monolayer α-In2Se3 (octahedral In down) on Ir(111) | r²SCAN+rVV10 (remark: the sheet didn't stay whole) | work per unit area to rigidly separate the interface 1.78 J/m² | interlayer spacing at the contact 2.42 Å | work function Φ of the contact 5.63 eV | shift of the vacuum level caused by the 2D overlayer -1.62 eV
cubic Rb₂O(100) covered by rock-salt NbN(100) | r²SCAN+rVV10 | d_min (film–substrate) 3.13 Å | interfacial dipole shift 1.69 eV
M'-type GdTaO₄(001) covered by orthorhombic NiSi(001) | r²SCAN+rVV10 | d_min (film–substrate) 1.68 Å | interfacial dipole shift 0.199 eV
H in Ag at 900 K | DFT (r2SCAN) | intergranular segregation free energy 0.158 eV | grain boundary segregation energy for the lowest-energy site -0.237 eV | ΔV per solute atom 3.13 Å3